Computed values

With HSE06 hybrid DFT, we obtain for the (100) surface of CH3NH3AsO2·H2O (space group P21) (ending in half a plane of H over half a plane of H, C (out of CN), N (out of CN), half a plane of H, half a plane of H and O, from the bulk band edges) an electron affinity of -0.56 eV.

Calculations on a (11$\bar{2}$0)-oriented CuSrF$_{6}$ surface (space group R$\bar{3}$m, no. 166) (terminated by 2 F over SrCuF$_{2}$) with r2SCAN meta-GGA (remark: The work function lies outside the usual range, so it may be wrong) yield a moment within spheres of topmost atoms (Cu) of 0.45 μB.